Calculated properties

| formula | space group | case | method | remark | result |
|---|---|---|---|---|---|
| chromium diphosphide (CrP$_{2}$) | C2/m | (100) facet, 10.6 Å film | HSE03 | - | work function Φ 4.7 eV |
| ordered Hf$_{0.5}$Zr$_{0.5}$NbSi | I4mm | - | PBEsol | - | V/N 17 Å3/atom |
| Zn$_{2}$BeTe$_{3}$(100) | Imm2 | 10.4 Å film | r2SCAN | - | calculated lowest direct band-gap energy E$_{dir}$ 2.520 eV |
| NiUB$_{4}$ | I4/mmm | P incorporated on the B sublattice (3-fold site), 1 in 32 | r2SCAN | - | DOS near E$_{F}$ (about ±0.4 eV) 0.600 states/eV per atom; spin polarisation near the Fermi level 36.91 %; net magnetic moment of the simulation cell (spin only) 16.16 μB; largest atomic spin magnetic moment 1.883 μB |
| ZnNbTi$_{2}$ | I4/mmm | - | PET-MAD-S 1.6 (machine-learned potential) | - | V/N 16 Å3/atom |
| silver copper aluminum telluride (AgCuAl<sub>2</sub>Te<sub>4</sub>) | I-42m | - | PBEsol | doubtful | mean electronic dielectric constant ε$_{∞}$ 10.12; long-wavelength refractive index n$_{∞}$ averaged over polarisation directions 3.182 |
| tetragonal CaYPd<sub>5</sub>Ge<sub>2</sub> | P4/mmm | Al substituting for Ge, sublattice concentration 1/8 | HSE06 | - | DOS near E$_{F}$ (about ±0.4 eV) 0.385 states/eV per atom |
| ScInO$_{3}$(11-20) | R3m | 5.1 Å film | PBEsol | - | conduction band minimum below the vacuum level 4.1 eV |
| Fe$_{4}$ScAs$_{2}$(100) | P4$_{2}$/mnm | 3.5 Å film | r2SCAN | - | total magnetic moment per atom 1.6 μ_B/atom |
| ordered Hf$_{1.5}$Ti$_{1.5}$CN$_{2}$ | P3m1 | Mo incorporated on the Hf sublattice (site 2 of 3), 1 in 12 | r2SCAN | - | substitution energy 2.6 eV |
| UNi2As2 | P4/nmm | (100) surface, 4.1 Å film | MACE-MPA-0 (machine-learned potential) | - | E$_{surf}$ 0.7 J/m² |
| CoSc$_{2}$SiGe | C2/m | Zr incorporated on the Sc sublattice (6-fold site), 1 in 12 | r2SCAN | - | substitution energy 0.1 eV |
| ZnAuCsSe$_{2}$ | Cmme | Al incorporated on the Zn sublattice, 12.5% Al | r2SCAN | - | lattice constant a 6.320 Å; b 13.76 Å; unit cell dimension c 6.748 Å; avg. dopant–NN distance (4 neighbors) 2.422 Å; volume change per atom 0.190 % |
| RuWTaTi(110) | P4mm | 13.3 Å film | r2SCAN+rVV10 | - | E$_{surf}$ 3.3 J/m² |
| GaZn$_{3}$Ni$_{4}$ | Pmma | neutral missing Ga atom, 32-atom cell | r2SCAN | - | avg. 1NN radial relaxation around the defect (+ outward, − inward) -0.022 Å; maximum host-atom displacement 0.081 Å |
| Pb$_{2}$BaC$_{2}$O$_{6}$F$_{2}$ | R-3m | two-dimensional (2D) nanosheet, 1 layer | r2SCAN+rVV10 | - | conduction band minimum below the vacuum level 1.0 eV |
| BaIrGe3 | I4mm | Sb substituting for Ge (4-fold site), 1 in 15 | PBEsol | - | DOS near E$_{F}$ (about ±0.4 eV) 0.358 states/eV per atom |
| Ni$_{2}$Fe$_{2}$Mn | P4/mmm | - | PBEsol+DMFT | - | largest screened d-shell local moment in the paramagnetic phase 3.364 μB; largest instantaneous d-shell moment m$_{inst}$ 3.554 μB |
| fluorite-type nickel disilicide(311) | - | 19.5 Å film | r2SCAN | - | E$_{surf}$ 1.4 J/m² |
| D019 Co$_{3}$W | P6$_{3}$/mmc | Zn incorporated on the W sublattice, 16.7% Zn | PBEsol | - | DOS near E$_{F}$ (about ±0.4 eV) 1.085 states/eV per atom; net magnetic moment of the simulation cell (spin only) 0.000 μB; largest atomic spin magnetic moment 0.000 μB |
| gadolinium(III) oxide (Gd$_{2}$O$_{3}$) | - | (11-20) thin film, about 7 Å thick, with Sc for the outermost Gd | PBEsol | - | largest atomic spin magnetic moment 6.806 μB |
| L12 Co$_{3}$Ti | Pm-3m | Au incorporated on the Co sublattice, 1 in 24 | MVS | doubtful | DOS near E$_{F}$ (about ±0.4 eV) 0.829 states/eV per atom; spin polarisation near the Fermi level -91.51 %; net magnetic moment of the simulation cell (spin only) 19.9 μB; largest atomic spin magnetic moment 1.293 μB |
| Bi$_{2}$Si$_{3}$O$_{9}$ | P6$_{3}$/m | Re incorporated on the Si sublattice, 1 in 6 | LDA | - | net magnetic moment of the simulation cell (spin only) 1 μB; largest atomic spin magnetic moment 0.671 μB |
| HgGaTeI | - | sheet | BLYP | doubtful | E$_{vac}$ − E$_{VBM}$ 5.3 eV |